Computed values

| crystal | space group | case | functional | remark | result |
|---|---|---|---|---|---|
| ferroelectric orthorhombic hafnium oxide | - | Mg_Hf-Mg_Hf pair | HSE06 | Mg_Hf–Mg_Hf(-4) may not be converged | metastable (3-/4-) CTL above the VBM 1.83 eV; metastable (3-/4-) CTL below the CBM 4.25 eV |
| LiGeSe2 | P-1 | interstitial H | DD-RSH-CAM | - | (+/-) CTL above the VBM 1.89 eV; (+/-) CTL below the CBM 0.71 eV |
| Mo2TaB2 | #127 | (201) surface plane, B termination above Mo | r2SCAN | - | mean of the two principal surface stresses (tension positive) 4.0 N/m |
| VBa2S4 | #11 | (10-1) surface plane, Ba termination above S | r2SCAN+rVV10 | - | mean of the two principal surface stresses (tension positive) 0.2 N/m |
| quartz (silica) | #154 | Mg_Si-Mg_Si pair | HSE06 | Mg_Si–Mg_Si(-4) may not be converged; Mg_Si–Mg_Si can rearrange into a lower defect; shallow levels aren't counted | lowest charge at which the defect is stable -4 e |
| WLuO4Cl | #2 | (111) surface plane, LuO termination above OCl, from the bulk band edges | r2SCAN | - | electron affinity (EA) 3.18 eV |
| SnZn2SiP4 | #82 | v_Si defect | r2SCAN with HSE06 band edges | further charges may be stable | FWHM at 300 K of the luminescence from electron capture by a centre of charge +1 0.27 eV |
| Fe5CoGe6 | P2/m | (100) surface, ending in 0.5 Ge (out of FeGe3) over half a plane of FeCo, FeGe2.5 (out of FeGe3) and 2 Fe | r2SCAN | - | local magnetic moment of the topmost Fe atoms 2.47 Bohr magnetons; local magnetic moment of the topmost Co atoms 1.12 Bohr magnetons |
| BaGeTeO6 | #188 | (0001) surface plane, a half-occupied layer of Ba termination above 3 O | r2SCAN | - | surface energy per unit area 0.95 J/m² |
| TmPtSb | F-43m | Ge on Sb's site, in the growth that favours it most | r2SCAN with HSE06 band edges | - | formation energy at the VBM for charge state 0 0.35 eV; formation energy at the VBM for charge state -1 0.37 eV |
| PaICl | C2/m | - | r2SCAN+rVV10 | - | magnetic moment 0.00 μ_B/atom |
| MgNi2O5 | #63 | - | r2SCAN | - | V/N 12.8 Å³/atom |